Computed values

[r2SCAN+rVV10//rev-vdW-DF2] elementary step Ir(CH2CHCH2)* + * → Ir* + CH2CHCH2* on Ir(211) (remark: the same calculation in rev-vdW-DF2 missed its lab check): activation energy from the adsorbed reactant = 1.14 eV
[r2SCAN+rVV10//rev-vdW-DF2] the reaction Ru(CH3)* → Ru(CH2)* + H* on Ru(0001) (remark: the same calculation in rev-vdW-DF2 missed its lab check): activation energy from the adsorbed reactant = 0.49 eV
[optB88-vdW//rev-vdW-DF2] the reaction Ni(iPr-dad)* → Ni* + iPr-dad* on Al/Ni-terminated NiAl(110), iPr-dad: 1,4-diisopropyl-1,4-diazabutadiene (remark: the same calculation in rev-vdW-DF2 missed its lab check; only an estimate, as no saddle converged): activation energy from the adsorbed reactant = 0.52 eV
[rev-vdW-DF2] decomposition of surface-bound SiIN(CH3)2 to surface-bound N(CH3)2 and SiI on silicon-terminated tetragonal WSi2(112) (remark: this method missed its lab check): activation energy from the adsorbed reactant = 0.08 eV
[optB88-vdW//rev-vdW-DF2] CH3N* dissociation to CH2N* + H* on Si-terminated PtSi(011) (cell axes ordered b < a < c) (remark: the same calculation in rev-vdW-DF2 missed its lab check; the surface itself rearranges): activation energy from the adsorbed reactant = 0.63 eV
[r2SCAN+rVV10//rev-vdW-DF2] the reaction Al(N(CH3)2)(CH3)* → Al(N(CH3)2)* + CH3* on Mo(110) (remark: the same calculation in rev-vdW-DF2 missed its lab check): activation energy from the adsorbed reactant = 0.55 eV
[r2SCAN+rVV10//rev-vdW-DF2] reaction Ti(N(CH3)2)2(Cp)* → Ti(N(CH3)2)2* + (Cp)* on Si-terminated C49-TiSi2(021) (axes a < c < b) (remark: the same calculation in rev-vdW-DF2 missed its lab check; only an estimate, as no saddle converged): activation energy from the adsorbed reactant = 1.53 eV
[RPBE//rev-vdW-DF2] reaction H2* → 2 H* on Al-terminated RuAl(100) precovered with 7.4 Al per nm², supercell area of 1.07 nm² (remark: a stray imaginary mode, so a lower structure may lie near): activation energy from the adsorbed reactant = 0.81 eV